DFT results

RbGdTeS (R3m) by r2SCAN+rVV10 shifted to the HSE06 gap -> theoretical onset above band gap 0.51 eV, onset of direct absorption at 10 per μm 2.78 eV, direct absorption at 589 nm 0.00 per μm, efficiency of an ideal solar cell 0.5 μm thick by direct absorption 9.1 %